a-InGaZnO$_{4}$, O atom (bonded to 1 In, 1 Ga and 2 Zn; 2.78 Å from the defect) at an O vacancy holding one H (charge -1; as H on metal; the missing O was bonded to 1 In and 3 Zn; nearest metals In at 1.4 Å, Zn at 2.2 Å, Zn at 2.4 Å, Zn at 3.0 Å and In at 3.2 Å)
functional: r²SCAN
remark: such values missed their lab check; a learned potential made the glass; metals trap two of the electrons, and in HSE06 such forms are almost never as stable as charge +1; includes a lasting rearrangement of the glass
¹⁷O quadrupole coupling C_Q (eQV_zz/h): 3.69 MHz
electric-field-gradient (EFG) asymmetry η: 0.60